ωB97X-D3(BJ) run on gas-phase Si(CH₃)₃(N(CH₃)₂) + PH₃ ⟶ CH₃N(CH₃)Si(CH₃)₂PH₂ + CH₄ finished: Si-P distance (new bond in the first product) = 2.26 Å, Si-P Mayer bond order (new bond in the first product) = 1.05, Hirshfeld charge on the Si in the first product = 0.35 e, H-C distance (new bond in the second product) = 1.10 Å, H-C Mayer bond order (new bond in the second product) = 1.00